1. a-InGaZnO4 surface at a coverage of 6.9 OH/nm², band of the O-H stretch of hydrogen-bonded OH bonded to two Zn (one mode per cell) at the reacting site before the step O-H* + O-WF5* → (O)2WF4* + HF (earlier: WF6 binds at O-H and loses F as HF), A_cell = 1.2 nm²: PBEsol (remark: one small patch, and a learned potential made the glass) average bond length for the stretching mode 0.982 Å
2. Ru (elemental ruthenium) (P6_3/mmc, no. 194), interstitial H paired with interstitial O, 96-site supercell, H–O distance 4.14 Å, no shared host neighbors, H coordinated by 6 Ru and O by 4 Ru: PBEsol on rescaled r²SCAN geometries (remark: not checked against measurements) pair binding energy (positive when binding is favorable) -0.004 eV
3. aqueous-phase H2O2/NH3 oxidation of the Si–Si bond in a SiH(OH)2-SiH3 cluster representing silicon, 3 additional explicit water molecules, 1 M preassociated etchant, stepwise oxidation: ωB97M-V/SMD//B3LYP-D4 (remark: this method missed its lab check) ΔG(separated reactants → reactant complex) at 25 °C 21.2 kJ/mol, G(TS1) − G(separated reactants) for Si–O formation at 25 °C 43.4 kJ/mol, Gibbs energy of the addition intermediate at 25 °C measured from the isolated reactants 29.0 kJ/mol, Gibbs free energy of TS2 (Si–O bond formation, Si–Si and O–O bond cleavage, 2 H transfers) relative to the separated reactants at 25 °C 46.1 kJ/mol, G_rel of the product complex (25 °C, reference: infinitely separated reactants) -533.6 kJ/mol
4. bare β-Si3N4 (0001) surface, N atom (in C8H21N2Si; bonded to 2 C and Si) of reacted SiH2(NEt2)2 (split into C8H21N2Si (on N and Si) and H (on Si)), surface coverage 0.67 nm⁻²: HSE06 ΔSCF on r²SCAN+rVV10 geometries (remark: not checked against measurements; the surface is metastable, as it has a lower form; other products may be lower) N 1s ΔEB vs. gas-phase BDEAS N bonded to 2 C and Si 1.03 eV